HSE predicts that Os on Si's site in 4H-SiC [P63mc] (4H polytype, charge +2, spin 1, on the quasi-cubic site of Si, about C3v symmetry, nucleus: C with 3 Si at 1.92 to 1.94 Å and 1 Os at 1.94 Å, 1.94 Å from the atom with the most spin, mean of 3 alike) has a ¹³C hyperfine tensor eigenvalue with the smallest absolute value of -7.24 MHz, an intermediate-magnitude principal value of the ¹³C hyperfine tensor of -8.16 MHz, a ¹³C hyperfine principal value Azz (largest in magnitude) of -14.0 MHz and a part of the ¹³C hyperfine constant a_iso due to core-electron spin polarization of -2.54 MHz.
HSE gives a Pd_C center in C [No. 227] (charge -1, spin 3/2, about Td symmetry, nucleus: C with 4 C at 1.52 to 1.55 Å, 3.93 Å from the atom with the most spin, mean of 12 alike) a ¹³C hyperfine tensor eigenvalue with the smallest absolute value of 11.5 MHz, an intermediate-magnitude principal value of the ¹³C hyperfine tensor of 11.5 MHz, a ¹³C hyperfine principal value Azz (largest in magnitude) of 15.0 MHz and a part of the ¹³C hyperfine constant a_iso due to core-electron spin polarization of -0.91 MHz.